Sc₂Sb₂Se₄TeS, two-dimensional structure; PBEsol (remark: doubtful: the cell and its end members may not have kept one structure); mixing energy relative to isostructural ScSbSe₂Te and ScSbSe₂S sheets -1.767 meV/atom